Computed values

| compound | symmetry | theory | atomic volume [Å^3/atom] |
|---|---|---|---|
| Ca3GeS4 | R3m | HSE06 | 23.1 |